DFT results

Crystal	System	Functional	Remark	Result
non-crystalline InGaZnO$_4$	O atom (bonded to 2 In, 1 Ga and 1 Zn at 2.09 to 2.18 Å), non-defective cell, melt-quench realization 2	LAK on r2SCAN geometries	such values missed their lab check; a learned potential made the glass	¹⁷O quadrupolar coupling constant C_Q -2.16 MHz
[TaO(C$_3$H$_2$O$_4$)(OH)$_2$(H$_2$O)]− in water	distorted octahedral, singlet, ligand bound by 2 carboxyl O; ligand, in any protonation state: malonate	ωB97M-V/SMD//B3LYP-D4 with no outer waters	-	intrinsic atomic orbital partial charge on tantalum 1.89 e; intrinsic atomic orbital charge on the malonate ligand -1.33 e; average IAO charge per hydroxide ligand -0.45 e; IAO charge on the water ligand 0.13 e; net charge on the oxo O atom from IAO population analysis -0.79 e; IAO partial charge of the most positively charged hydrogen atom 0.433 e